Computed values

crystal & space group & case & lab value & method & remark & electron effective mass [m_e] \\
\hline
monoclinic C6Cl2N2S4 & P21/c & - & - & GAM & - & 1.61 \\
wurtzite CdS & - & - & electron mass 0.2 m_e (0 K) & PBEsol & - & 0.12 \\
tetragonal Ba2Al2O5 & P4/mmm & - & - & PBEsol & - & 0.65 \\
trigonal ordered Na0.5Li0.5NbSe2 & P-3m1 & - & - & PBEsol & - & 0.52 \\
orthorhombic C4H10N2O4 & P212121 & (001) in-plane biaxial strain of -1.5%, no out-of-plane cell relaxation & - & r2SCAN+D3(BJ)-ATM & - & 3.17 \\
monoclinic Li3VO4 & P2/c & - & - & SOGGA11 & - & 3.77 \\
ordered SnSe0.5Te0.5 & - & sheet, in-plane ε_xx = ε_yy = +1% & - & HSE12s & - & 0.16 \\
trigonal AlAsSiS & P3m1 & (0001) in-plane biaxial strain of +1%, no out-of-plane cell relaxation & - & rev-vdW-DF2 & - & 0.52 \\
orthorhombic SrSnS2 & Amm2 & - & - & rVV10 & doubtful: the gap is so narrow that the bands may be inverted & 0.15 \\
trigonal InSbSe3 & P3m1 & - & - & LDA & doubtful: the gap is so narrow that the bands may be inverted & 0.24 \\
trigonal TlCaSbCl6 & P312 & - & - & TASK & doubtful & 1.84 \\
triclinic Cu2ZnGeS2Se2 & P1 & - & - & PBEsol & doubtful: the gap is so narrow that the bands may be inverted & 0.07 \\
monoclinic C4H5N2O3P & P21/c & under 2 GPa & - & rVV10 & - & 2.39 \\
orthorhombic CH3BrClF & Pnma & - & - & HSE06+D3(BJ) & doubtful & 2.48 \\
pyrochlore In2Si2O7 & - & strained +1.8% in shear between [001] and [110] & - & PBEsol & - & 0.27 \\
trigonal TeAsI & P3m1 & - & - & vdW-DF3-opt1 & - & 0.79 \\
tetragonal HfO2 & P42/nmc & +0.8% strain applied along the [110] axis & - & HSE06 & doubtful: the result may have an error that comes from the set-up or the analysis & 0.80 \\
cubic MgZrRhIn & F-43m & - & - & mTASK & - & 0.81 \\
trigonal ordered Ga0.5Al0.5P & P3m1 & ε_biax = -2% in the (0001) plane & - & LDA & - & 0.27 \\
Lu3AlO6 & Cmc21 & +1.2% biaxial strain in the (100) plane & - & PBEsol & - & 0.36 \\
cubic CS2 & Pa-3 & - & - & SCAN+rVV10 & - & 1.98 \\
triclinic ordered MgSn0.75Ge0.25As2 & P1 & +2% strain along the [001] axis, no transverse cell relaxation & - & LDA & - & 0.05 \\
tetragonal AgAlGeO4 & I-4 & ε_biax = +1.2% in the (001) plane & - & r2SCAN & - & 0.50 \\
orthorhombic MgCd4Zn2Te7 & Imm2 & -1% strain applied along the [100] axis & - & PBEsol & - & 0.08 \\
cubic Ba2BiTaO6 & - & - & - & TPSS & - & 0.70 \\
trigonal RbLiPtF6 & P-31c & - & - & HSEsol+SOC & doubtful & 6.12 \\
cubic CsNa2As & Fm-3m & - & - & HSE06 & - & 0.11 \\
monoclinic TlSeO2F & P21/m & with the lattice vectors of KSeO2F & - & PBEsol & - & 0.70 \\
monoclinic ordered Zn0.25Cd0.75S & Pm & - & - & PBEsol+D3(BJ) & - & 0.12 \\
ScSeF & C2/m & - & - & SCAN+rVV10 & doubtful & 0.99 \\
Li3NbO4 & I-42m & - & - & WC & - & 2.43 \\
monoclinic ordered LaTa0.5Nb0.5O4 & C2 & - & - & r2SCAN & - & 2.84 \\